DFT results

| formula | space group | case | method | remark | net spin magnetic moment per cell [μ_B] | maximum site-projected spin moment [μ_B] |
|---|---|---|---|---|---|---|
| hafnium trisulfide (HfS₃) | P2₁/m | point defect Co_Hf, 1 of 8 replaced | LDA+U | doubtful: the moment doesn't fit the electron count, so bands are partly filled on this k-mesh | 0.813 | 0.124 |